Simulation summary

CuInTe2 [I-42d] by r2SCAN+rVV10 → highest principal lattice thermal conductivity (LTC) at room temperature from an r2SCAN phonon BTE calculation 8.18 W/m·K